Formula & Space group & Theory & Theoretical band gap (including any spin-orbit correction) minus the self-trapped hole level depth [eV] \\
\hline
BiAl(BO3)2 & C2 & derived from HSE06, and from the study of self-trapping (r2SCAN+rVV10, with the carrier's self-interaction removed), with any spin-orbit correction & 2.75 \\
Aurivillius-phase SrBi2Ta2O9 & Cmc21 & derived from HSE06, and from the study of self-trapping (r2SCAN, with the carrier's self-interaction removed), with any spin-orbit correction & 1.97 \\
Al2Si2O7 & C2/c & derived from HSE06, and from the study of self-trapping (r2SCAN, with the carrier's self-interaction removed), with any spin-orbit correction & 4.70 \\
ilmenite-type zinc metatitanate & - & derived from HSE06, and from the study of self-trapping (r2SCAN, with the carrier's self-interaction removed), with any spin-orbit correction & 3.84 \\
scheelite-type barium molybdate & I4_1/a & derived from HSE06, and from the study of self-trapping (r2SCAN, with the carrier's self-interaction removed), with any spin-orbit correction & 3.67 \\
PN9S & P2_1/c & derived from HSE06, and from the study of self-trapping (r2SCAN+rVV10, with the carrier's self-interaction removed), with any spin-orbit correction & 2.86 \\
ZrSnO4 & Cmmm & derived from HSE06, and from the study of self-trapping (r2SCAN, with the carrier's self-interaction removed), with any spin-orbit correction & 2.45 \\
CuC3N3H4Cl & P-1 & derived from HSE06, and from the study of self-trapping (r2SCAN+rVV10, with the carrier's self-interaction removed), with any spin-orbit correction & 3.08 \\
BaGeO3 & P212121 & derived from HSE06, and from the study of self-trapping (r2SCAN, with the carrier's self-interaction removed), with any spin-orbit correction & 3.29 \\
zinc orthotitanate & P4_322 & derived from HSE06, and from the study of self-trapping (r2SCAN, with the carrier's self-interaction removed), with any spin-orbit correction & 2.88 \\
magnesium pyrovanadate & C2/c & derived from HSE06, and from the study of self-trapping (r2SCAN+rVV10, with the carrier's self-interaction removed), with any spin-orbit correction & 3.23 \\
hexagonal lanthanum oxysulfide & - & derived from HSE06, and from the study of self-trapping (r2SCAN, with the carrier's self-interaction removed), with any spin-orbit correction & 3.37 \\
Sr2CuO2Br & R-3m & derived from HSE06, and from the study of self-trapping (r2SCAN+rVV10, with the carrier's self-interaction removed), with any spin-orbit correction & 3.10 \\
magnesium metaborate & C2/c & derived from HSE06, and from the study of self-trapping (r2SCAN, with the carrier's self-interaction removed), with any spin-orbit correction & 6.40 \\
h-yttrium indium oxide & - & derived from HSE06, and from the study of self-trapping (r2SCAN, with the carrier's self-interaction removed), with any spin-orbit correction & 2.28 \\
RbTaB2O6 & Pmn21 & derived from HSE06+D3, and from the study of self-trapping (r2SCAN, with the carrier's self-interaction removed), with any spin-orbit correction & 2.38 \\
Hf7ZrO16 & P-1 & derived from HSE06, and from the study of self-trapping (r2SCAN, with the carrier's self-interaction removed), with any spin-orbit correction & 4.23 \\
BaMg2O3 & Immm & derived from HSE06, and from the study of self-trapping (r2SCAN, with the carrier's self-interaction removed), with any spin-orbit correction & 3.23 \\
NaBaYF6 & P3 & derived from HSE06, and from the study of self-trapping (r2SCAN, with the carrier's self-interaction removed), with any spin-orbit correction & 4.56 \\
rutile tin dioxide & P4_2/mnm & derived from HSE06, and from the study of self-trapping (r2SCAN, with the carrier's self-interaction removed), with any spin-orbit correction & 1.74 \\
MgAlON & R3m & derived from HSE06, and from the study of self-trapping (r2SCAN+rVV10, with the carrier's self-interaction removed), with any spin-orbit correction & 3.31 \\
carbon tetrafluoride & C2/c & derived from HSE06, and from the study of self-trapping (r2SCAN+rVV10, with the carrier's self-interaction removed), with any spin-orbit correction & 8.16 \\
CuC6O2NH4 & Fdd2 & derived from HSE06, and from the study of self-trapping (r2SCAN+rVV10, with the carrier's self-interaction removed), with any spin-orbit correction & 0.97 \\
Li3CuMg8In4S16 & Cm & derived from HSE06, and from the study of self-trapping (r2SCAN, with the carrier's self-interaction removed), with any spin-orbit correction & 2.36 \\